Calculations on diffusion of the interstitial N along the Σ3 (112)[1-10] symmetric tilt grain boundary in CsCl-type IrAl with RPBE (remark: not checked against measurements) yield a segregation energy relative to the same defect in bulk IrAl (negative = favourable) of -1.83 eV.
Calculations on thermal ALD of NbSi2 on Si-terminated NbSi2(10-12) from Nb(CH3O)5, then SiHCl3, then H2 (doses: 10 Pa for 2 s then 100 Pa for 10 s then 100 Pa for 10 s, with 5 s purges) with a mean-field microkinetic model on RPBE//rev-vdW-DF2 (worse than guessing on published processes) (remark: this model missed its lab check; growth from the precursor alone may be false; the model has no sink for the precursor's carbon, so any that stays limits growth; some by-products' volatility is assumed; saturation is unsure, as dense layers rebuild the surface; no growth of NbSi2; that may be false, as this functional puts deposition too far uphill) yield a net Nb growth per cycle at 100 °C of 0.00 atoms/nm², a net Si growth per cycle at 100 °C of 0.00 atoms/nm², a net Nb growth per cycle at 200 °C of 0.00 atoms/nm² and a net Si growth per cycle at 200 °C of 0.00 atoms/nm².
With DFT (r2SCAN), we obtain for an O atom (bonded to 2 In, 1 Ga and 1 Zn; 3.78 Å from the defect) at interstitial H (charge +1; as a hydroxyl; nearest metals Zn at 2.4 Å, In at 2.6 Å, Ga at 2.7 Å, In at 3.1 Å and In at 3.1 Å) in amorphous In-Ga-Zn oxide (In:Ga:Zn = 3:1:1) (remark: such values missed their lab check; a learned potential made the glass; the sign means little, as η is near 1) an electric quadrupole coupling constant C_Q of the O-17 nucleus of 2.28 MHz and an EFG tensor asymmetry of 0.92.
Calculations on an adatom of Hf on free-standing monolayer InSe with rev-vdW-DF2 (remark: the same atoms are lower as another defect; not checked against measurements) yield an E_f (q = 0) vs. hcp Hf of 1.76 eV.